Computed values

Rb$_{2}$ReClF$_{5}$ in I4mm, no. 107 / r2SCAN / valence-band separation E$_{v1}$ − E$_{v2}$ within the VBM spin channel 0.06 eV